With r2SCAN+D3(BJ), we obtain for HfTiS4 (C2/m) a crystallographic density D_x of 4.754 g/cm^3, an average nearest-neighbor distance of 2.452 angstrom, a cell parameter a of 13.05 angstrom, a lattice constant b of 3.520 angstrom, a lattice constant c of 6.092 angstrom and a β (conventional cell) of 117.7 °.
Calculations on monoclinic Rb₂Si₃Te₅ (C2/m) with r2SCAN yield a crystallographic density D_x of 4.213 g/cm^3, an average nearest-neighbor distance of 2.853 angstrom, a cell parameter a of 16.94 angstrom, a lattice constant b of 4.256 angstrom, a lattice constant c of 11.15 angstrom and a β (conventional cell) of 118.9 °.
Calculations on orthorhombic IrCu₆ intermetallic (Fmmm) with r2SCAN yield a crystallographic density D_x of 11.16 g/cm^3, an average nearest-neighbor distance of 2.464 angstrom, a cell parameter a of 2.679 angstrom, a lattice constant b of 4.321 angstrom, a lattice constant c of 29.50 angstrom and a ⟨d_NN⟩ (Ir site, 14-fold coordination) of 2.741 angstrom.
With r2SCAN, we obtain for tetragonal Ba₂TaTiO₆ (barium tantalum titanium oxide) (P4/mmm) a crystallographic density D_x of 7.485 g/cm^3, an average nearest-neighbor distance of 2.170 angstrom, a cell parameter a of 4.048 angstrom, a lattice constant c of 8.116 angstrom and a ⟨d_NN⟩ (Ti site, 6-fold coordination) of 2.035 angstrom.
Calculations on monoclinic PdPtB (palladium platinum boride) (Cm) with r2SCAN yield a crystallographic density D_x of 13.38 g/cm^3, an average nearest-neighbor distance of 2.121 angstrom, a cell parameter a of 8.993 angstrom, a lattice constant b of 6.431 angstrom, a lattice constant c of 6.993 angstrom and a β (conventional cell) of 129.9 °.
Calculations on BaGa2HfO6 (R-3) with r2SCAN yield a crystallographic density D_x of 6.085 g/cm^3, an average nearest-neighbor distance of 2.043 angstrom, a cell parameter a of 5.252 angstrom, a lattice constant c of 18.89 angstrom and a ⟨d_NN⟩ (Ga site, 3-fold coordination) of 1.956 angstrom.
With r2SCAN, we obtain for orthorhombic Cu₂CoSe₃ (copper cobalt selenide) (Pmmn) a crystallographic density D_x of 6.707 g/cm^3, an average nearest-neighbor distance of 2.414 angstrom, a cell parameter a of 5.081 angstrom, a lattice constant b of 11.45 angstrom, a lattice constant c of 3.599 angstrom and a ⟨d_NN⟩ (Se site, 4-fold coordination) of 2.462 angstrom.
With r2SCAN, we obtain for HfWO4 (P4/nmm) a crystallographic density D_x of 11.48 g/cm^3, an average nearest-neighbor distance of 2.148 angstrom, a cell parameter a of 3.548 angstrom, a lattice constant c of 9.793 angstrom and a ⟨d_NN⟩ (W site, 4-fold coordination) of 2.135 angstrom.
With r2SCAN, we obtain for monoclinic Ga₆NPAs₄ (Pm) a crystallographic density D_x of 5.239 g/cm^3, an average nearest-neighbor distance of 2.271 angstrom, a cell parameter a of 5.379 angstrom, a lattice constant b of 3.857 angstrom, a lattice constant c of 11.66 angstrom and a β (conventional cell) of 90.04 °.
Calculations on rhombohedral Mg₂GaVO₆ (magnesium gallium vanadium oxide) (R3) with PBEsol yield a crystallographic density D_x of 4.425 g/cm^3, an average nearest-neighbor distance of 1.867 angstrom, a cell parameter a of 5.024 angstrom, a lattice constant c of 13.66 angstrom and a ⟨d_NN⟩ (Ga site, 3-fold coordination) of 1.875 angstrom.
With HSE06, we obtain for monoclinic InAl₂B₂As₅ (C2) (Cm order with 53% unlike pairs) a crystallographic density D_x of 4.783 g/cm^3 and an average nearest-neighbor distance of 2.228 angstrom.
With HSE06, we obtain for orthorhombic HfSn₂SiO₈ (Pmm2) a crystallographic density D_x of 7.149 g/cm^3, an average nearest-neighbor distance of 1.914 angstrom, a cell parameter a of 6.528 angstrom, a lattice constant b of 6.621 angstrom and a lattice constant c of 6.148 angstrom.